Calculated properties

| Crystal | Symmetry | System | Method | Remark | Energy relative to the P3m1 order [meV/atom] |
|---|---|---|---|---|---|
| hexagonal WSSe | P6̄m2 | 0% unlike-species pairs, P6̄m2 ordering | LDA (VWN) | doubtful: it includes the strain energy of another functional's geometry | 2.281 |
| hexagonal Nb₃TiSi₂Sn₂ | P6̄m2 | - | optB88-vdW | doubtful: it includes the strain energy of another functional's geometry | 0.076 |
| trigonal HfNbMo₂N₄ | P3̄m1 | 33% unlike-species pairs, P3̄m1 ordering | OFR2 | doubtful: it includes the strain energy of another functional's geometry | -0.329 |
| Hf3ZrC2S2 | P-3m1 | - | r2SCAN-L | doubtful: it includes the strain energy of another functional's geometry | -0.024 |
| trigonal Pb₃SnCd₂Te₆ | P3̄m1 | 17% unlike-species pairs, P3̄m1 ordering | DFT (LDA) | doubtful: it includes the strain energy of another functional's geometry | 0.291 |
| hexagonal Hf₃TaAl₂C₂ | P6̄m2 | - | DFT-HSE06 | doubtful: it includes the strain energy of another functional's geometry | 0.731 |
| trigonal IrCoCu₂Al₆ | P3̄m1 | 0% unlike-species pairs, P3̄m1 ordering | DFT-HSE06 | doubtful: it includes the strain energy of another functional's geometry | -1.113 |